Calculated properties

| Compound | Symmetry | Case | Theory | Remark | Result |
|---|---|---|---|---|---|
| non-crystalline Ta2O5 carrying 4.7 OH per nm² of surface | - | surface O atom (bonded to 2 H and Ta; donating an H bond to O; 2.1 Å below the adsorbate-free surface's top heavy atom) beside reacted acetic acid (split into C2H3O2 (on Ta) and H (on O)), θ = 0.79 nm⁻² | r2SCAN on r2SCAN+rVV10 geometries | one small patch, and a learned potential made the glass; the surface is metastable, as it has a lower form; other products may be lower | O Bader charge (ground state) -1.30 e; final-state Bader charge of O, including the core-hole charge -0.86 e |
| monoclinic HfO2(-111) hydroxylated to 2.3 bridged and 2.3 terminal OH groups/nm² | - | O atom (bonded to C, and to 2 Hf of the surface) of intact adsorbed Cr(CO)6, θ = 0.76 nm⁻² | r2SCAN on r2SCAN+rVV10 geometries | a bond of the surface opens | O Bader charge (ground state) -1.30 e |
| rutile TiO2 | P42/mnm | Pd on Ti's site, charge 0 | r2SCAN meta-GGA | - | 6-atom average of the O net atomic charge (Bader) at 2.0 Å from the defect center -1.03 e; 2-atom average of the Ti net atomic charge (Bader) at 3.0 Å from the defect center 2.34 e; 4-atom average of the O net atomic charge (Bader) at 3.5 Å from the defect center -1.17 e; 3-atom average of the O net atomic charge (Bader) at 3.6 Å from the defect center -1.17 e; 2-atom average of the Ti net atomic charge (Bader) at 3.6 Å from the defect center 2.33 e |
| bare Ge(100), with buckled dimers (p(2×2)) | - | O atom (in C5O5W; bonded to C; 5.1 Å above the adsorbate-free surface's top heavy atom) of reacted W(CO)6 (split into C5O5W (on Ge) and CO (on Ge)), coverage 0.78 per nm² | r2SCAN on r2SCAN+rVV10 geometries | other products may be lower; less sure, as electrons probably drifted into a level that the hole pulls down | final-state Bader charge of O, including the core-hole charge -0.68 e; ΔN_Bader of the adsorbate (core-hole state minus ground state, overestimates charge transfer) 0.32 |
| β-gallium sesquioxide | C2/m | pair made of an O-site vacancy and Li incorporated on the Ga sublattice, defect charge 0, 3-fold O site (O–Ga 1.84–1.94 Å) and 4-fold Ga site (Ga–O 1.84–1.87 Å) | r2SCAN meta-GGA | - | 2-atom average of the O net atomic charge (Bader) at 2.1 Å from the defect center -1.33 e; O Bader charge (one atom, 2.4 Å from the defect center) -1.33 e; 4-atom average of the Ga net atomic charge (Bader) at 3.0 Å from the defect center 1.92 e; 2-atom average of the O net atomic charge (Bader) at 3.1 Å from the defect center -1.29 e; O Bader charge (one atom, 3.6 Å from the defect center) -1.30 e; 2-atom average of the O net atomic charge (Bader) at 3.7 Å from the defect center -1.31 e |
| quartz-type germanium(IV) oxide | - | pair made of Si incorporated on the Ge sublattice and Si incorporated on the Ge sublattice, net charge 0 e | r2SCAN meta-GGA | - | O Bader charge (one atom, 0.6 Å from the defect center) -1.62 e; O Bader charge (one atom, 2.1 Å from the defect center) -1.45 e; O Bader charge (one atom, 2.3 Å from the defect center) -1.45 e; O Bader charge (one atom, 2.6 Å from the defect center) -1.45 e; O Bader charge (one atom, 2.7 Å from the defect center) -1.45 e; 2-atom average of the O net atomic charge (Bader) at 2.8 Å from the defect center -1.45 e |
| additional O atom in a-W64B20N16 | - | single-cell value, topmost saddle of the optimal percolation path, neighbors W (1.97 Å), W (2.03 Å), W (2.18 Å) | r2SCAN meta-GGA | a learned potential made the glass | AIM charge of O -1.16 e; partial atomic volume Ω_O (rough estimate) 8.5 Å3; displacement of the most displaced host atom (W) 0.60 Å |
| α-cristobalite SiO2 (101) with silanol number αOH = 4.9 nm⁻² (single silanols) | - | surface O atom (bonded to H and Si, and to W of the adsorbate; donating an H bond to O; 0.1 Å below the adsorbate-free surface's top heavy atom) beside the adsorbed product of the step O-WCl4* + AlHMe2 → O-WHCl3* + AlMe2Cl (earlier: WCl5 binds at O-H and loses Cl as HCl), θ = 0.61 nm⁻² | r2SCAN on r2SCAN+rVV10 geometries | the product may have lower forms | O Bader charge (ground state) -1.47 e; final-state Bader charge of O, including the core-hole charge -1.04 e |
| alpha-aluminum(III) oxide | R-3c | pair made of Hf incorporated on the Al sublattice and Ga incorporated on the Al sublattice, charge -1, atom: O with 2 Al at 1.77 to 1.78 Å and 1 Hf at 2.03 Å, 2.0 Å from the defect | r2SCAN meta-GGA | - | net Bader charge on O in the ground state -1.54 e; defect-induced change in the Bader charge on oxygen 0.14 e |
| HfSiO4 | I41/amd | La on Hf's site next to P on Si's site, charge 0 | r2SCAN meta-GGA | - | 2-atom average of the O net atomic charge (Bader) at 4.5 Å from the defect center -1.48 e; Si Bader charge (one atom, 4.6 Å from the defect center) 3.19 e |
| hydroxylated (0001) surface of hexagonal La2O3 with 10.0 OH groups per nm² | - | surface O atom (bonded to H and 2 La, and to Al of the adsorbate; donating an H bond to O; 0.2 Å above the adsorbate-free surface's top heavy atom) beside the adsorbed product of the step O-AlEt2* + H2O → O-AlEt(OH)* + C2H6 (earlier: AlEt3 monomer binds at O-H and loses Et as C2H6), θ = 0.83 nm⁻² | r2SCAN on r2SCAN+rVV10 geometries | one of several forms of this termination; the surface is metastable, as it has a lower form; the product may have lower forms; a little less sure, as it converged slowly | final-state Bader charge of O, including the core-hole charge -0.91 e |
| OH/H-terminated Si(100)-(2×1) (one of each per dimer, all OH on the same side of the dimer row) | - | O atom (in C4H12O4Ti; bonded to C and Ti; accepting an H bond from O) of reacted Ti(OMe)4 (turned into C4H13O5Ti (with OH from the slab, on Si)), θ = 0.85 nm⁻² | r2SCAN on r2SCAN+rVV10 geometries | the surface is metastable, as it has a lower form; other products may be lower | O Bader charge (ground state) -1.18 e; final-state Bader charge of O, including the core-hole charge -0.71 e; ΔN_Bader of the adsorbate (core-hole state minus ground state, overestimates charge transfer) 0.19 |
| bare (110) face of GaAs | - | O atom (bonded to O, and to 2 Ga of the surface) of intact adsorbed O3, θ = 0.74 nm⁻² | r2SCAN on r2SCAN+rVV10 geometries | at best metastable, as a reacted form is lower; a bond of the surface opens | O Bader charge (ground state) -0.73 e |
| amorphous Si3N4 terminated with 4.3 F and 4.3 NH per nm² | - | O atom (in O2; bonded to O, and to Si of the surface) of reacted O3 (split into O (on N) and O2 (on Si)), θ = 0.86 nm⁻² | r2SCAN on r2SCAN+rVV10 geometries | one small patch, and a learned potential made the glass; the surface is metastable, as it has a lower form; other products may be lower | O Bader charge (ground state) -0.78 e; final-state Bader charge of O, including the core-hole charge -0.46 e; ΔN_Bader of the adsorbate (core-hole state minus ground state, overestimates charge transfer) 0.37 |
| 2H-moly disulfide | - | pair made of O incorporated on the S sublattice and Nb incorporated on the Mo sublattice, 2H polytype, at the measured lattice, charge -1, atom: O with 2 Mo at 2.07 Å and 1 Nb at 2.08 Å, part of the defect | r2SCAN meta-GGA | - | net Bader charge on O in the ground state -1.08 e |
| monoclinic zirconium(IV) oxide | - | pair made of H at an interstitial site and Ta incorporated on the Zr sublattice, net charge 0 e | r2SCAN meta-GGA | - | O Bader charge (one atom, 2.9 Å from the defect center) -1.34 e; 3-atom average of the O net atomic charge (Bader) at 3.0 Å from the defect center -1.31 e; Zr Bader charge (one atom, 3.1 Å from the defect center) 2.66 e; O Bader charge (one atom, 3.5 Å from the defect center) -1.36 e; Zr Bader charge (one atom, 3.6 Å from the defect center) 2.66 e; Zr Bader charge (one atom, 3.7 Å from the defect center) 2.66 e |
| uncovered (111) face of platinum | - | O atom (in C5O5W; bonded to C; O-C 1.16 Å; one of 4 alike) of the adsorbed product of the step W(CO)6 → W(CO)5* + CO*, θ = 0.94 nm⁻² | r2SCAN on r2SCAN+rVV10 geometries | the program warned about the relaxation's electronic state; the product may have lower forms | O Bader charge (ground state) -1.11 e; final-state Bader charge of O, including the core-hole charge -0.72 e; ΔN_Bader of the adsorbate (core-hole state minus ground state, overestimates charge transfer) 0.85; range of initial-state O 1s core-level shifts among like atoms (max − min) 0.83 eV |
| uncovered (110) face of tungsten | - | O atom (bonded to 3 W of the surface) of reacted SOCl2 (split into S (on W), O (on W) and 2 × Cl (on W)), θ = 0.88 nm⁻² | r2SCAN on r2SCAN+rVV10 geometries | other products may be lower | O Bader charge (ground state) -1.15 e; final-state Bader charge of O, including the core-hole charge -0.78 e; ΔN_Bader of the adsorbate (core-hole state minus ground state, overestimates charge transfer) 0.65 |
| bixbyite diindium trioxide | Ia-3 | pair made of Ti incorporated on the In sublattice and Si incorporated on the In sublattice, defect charge +2, In site with CN = 6, host d(In–O) = 2.13–2.23 Å | r2SCAN meta-GGA | - | O Bader charge (one atom, 4.2 Å from the defect center) -1.26 e; In Bader charge (one atom, 4.2 Å from the defect center) 1.92 e; In Bader charge (one atom, 4.5 Å from the defect center) 1.94 e; In Bader charge (one atom, 5.1 Å from the defect center) 1.94 e |
| amorphous Al2O3 between TaN(001) electrodes with 4.8 more O per nm² | - | O atom (bonded to 3 Al at 1.77 to 2.11 Å; 2.1 Å from the defect's centre; 3.4 Å into the amorphous Al2O3 from the electrode's outer plane) at an O vacancy (2.0 Å into the amorphous Al2O3 from the electrode's outer plane) in a stack | r2SCAN meta-GGA | one small model of the interface; the stack has a lower, rebuilt form; includes a wider rearrangement of the stack | O Bader charge (ground state) -1.72 e; number of electrons gained by the core-ionized atom in bands within ~1 eV of EF 0.00 |
| hafnium zirconate | Pc | pair made of Ti incorporated on the Hf sublattice and N incorporated on the O sublattice, -1 charge state, polar o-phase, Hf and Zr ordered on alternate (001) planes, O site with O–Hf = 2.12–2.24 Å (×2) and O–Zr = 2.15–2.26 Å (×2) | r2SCAN meta-GGA | - | O Bader charge (one atom, 2.9 Å from the defect center) -1.32 e; Zr Bader charge (one atom, 2.9 Å from the defect center) 2.63 e; O Bader charge (one atom, 3.2 Å from the defect center) -1.30 e; 2-atom average of the O net atomic charge (Bader) at 3.3 Å from the defect center -1.33 e; O Bader charge (one atom, 3.4 Å from the defect center) -1.33 e; O Bader charge (one atom, 3.5 Å from the defect center) -1.34 e |
| dimerized (100) surface of Si0.5Ge0.5 with (2×1) periodicity and one hydrogen atom adsorbed on each dimer atom | - | O atom (in C4H10AlO; bonded to C and Al) of the adsorbed product of the step Si-H* + AlMe2(OiPr) → Si-AlMe(OiPr)* + CH4, θ = 0.82 nm⁻² | r2SCAN on r2SCAN+rVV10 geometries | one random arrangement of the alloy; the product may have lower forms | O Bader charge (ground state) -1.39 e; final-state Bader charge of O, including the core-hole charge -0.78 e; ΔN_Bader of the adsorbate (core-hole state minus ground state, overestimates charge transfer) 0.25 |
| hydroxylated rutile SnO2(110) with terminal OH groups at 4.7 per nm² and bridging OH groups at 4.7 per nm² | - | O atom (in CH3O3S; bonded to S; accepting an H bond from O; one of 2 alike) of the adsorbed product of the step OH* + MeSO3H → O3SMe* + H2O, θ = 0.78 nm⁻² | r2SCAN on r2SCAN+rVV10 geometries | the product may have lower forms | O Bader charge (ground state) -1.35 e; final-state Bader charge of O, including the core-hole charge -0.75 e; ΔN_Bader of the adsorbate (core-hole state minus ground state, overestimates charge transfer) 0.14; range of initial-state O 1s core-level shifts among like atoms (max − min) 0.21 eV |
| alpha-SnO | P4/nmm | F on O's site next to interstitial H, charge 0, atom: O with 4 Sn at 2.20 to 2.30 Å and 1 F at 2.80 Å, 2.6 Å from the defect | r2SCAN meta-GGA | - | net Bader charge on O in the ground state -1.31 e; defect-induced change in the Bader charge on oxygen 0.01 e |
| uncovered (111) face of copper | - | O atom (bonded to C; O-C 1.14 Å) of intact adsorbed Ni(CO)4, θ = 1.14 nm⁻² | r2SCAN on r2SCAN+rVV10 geometries | - | O Bader charge (ground state) -1.11 e |
| carborundum | P6_3mc | O_Si at the (0001) double Shockley stacking fault (2SSF) of type (6,2), 4H stacking, Zhdanov indices ordered towards the Si face, total charge 0 e | r2SCAN (VASP) | - | net atomic charge of O from Bader analysis, site nearest the fault plane -0.7 e; closest oxygen–carbon contact at the position nearest the plane of the fault 1.609 Å; off-center displacement of O at the site closest to the fault plane 0.39 Å; Q_Bader(O), far from the fault -0.7 e; distance from O to its nearest C neighbor in the bulk-like region far from the fault 1.609 Å; O off-site displacement (far from the fault plane) 0.38 Å |
| (2×2)-O/Ru(0001) (0.25 ML, hcp hollow) | - | O atom (bonded to H and P; donating an H bond to O; one of 2 alike) of intact adsorbed BuPO3H2, θ = 0.57 nm⁻² | r2SCAN on r2SCAN+rVV10 geometries | - | O Bader charge (ground state) -1.49 e; final-state Bader charge of O, including the core-hole charge -0.88 e; ΔN_Bader of the adsorbate (core-hole state minus ground state, overestimates charge transfer) 0.27; range of initial-state O 1s core-level shifts among like atoms (max − min) 0.08 eV |
| orthorhombic Hf0.5Zr0.5O2 capacitor with W(001) electrodes and 6.0 excess oxygen atoms per nm² | - | O atom (bonded to 1 Si at 1.70 Å, 2 Hf at 2.19 to 2.28 Å and 1 Zr at 2.33 Å; bonded to the added Si; 4.4 Å into the orthorhombic Hf0.5Zr0.5O2 from the electrode's outer plane that the polarization points towards) at Si on Zr's site (3.5 Å into the orthorhombic Hf0.5Zr0.5O2 from the electrode's outer plane that the polarization points towards) in a stack | r2SCAN meta-GGA | one small model of the interface; the stack has a lower, rebuilt form; atoms move off their sites | O Bader charge (ground state) -1.56 e; number of electrons gained by the core-ionized atom in bands within ~1 eV of EF 0.00 |
| niobium diboride | P6/mmm | O_i migration, rate-limiting transition state for 3D diffusion, O with 2 B and 3 Nb neighbors | r2SCAN meta-GGA | the real crystal is probably full of vacancies, unlike this ideal one | partial charge on oxygen from Bader analysis -1.30 e; Bader atomic volume of oxygen 7.6 Å3 |